Crystal, Case, Method, Lowest Wiberg bond order from Co to the ligand's ring N, Highest Wiberg bond order from Co to the ligand's ring N, Lowest Co–O(H2O) WBI, Highest Wiberg bond index (WBI) between Co and a coordinated water molecule
dication [Co(C6H5N3)2(H2O)4]²⁺ in water, "octahedral, quartet, ligand bound by 2 ring N, protonated at ring N ×2; ligand, in any protonation state: benzotriazole", ωB97M-V/SMD//B3LYP-D4 with no outer waters, 0.20, 0.21, 0.14, 0.16